We ran DFT-PBE on BiLiSe3 [R-3c, rhombohedral] and found that its average DOS within approximately ±0.2 eV of the Fermi level is 0.619 states/eV per atom.

When SnMgS3 [R3m, rhombohedral] (at the lattice parameters of MnSnS3) is calculated with r²SCAN+rVV10, the calculated energy band gap is 0.00 eV.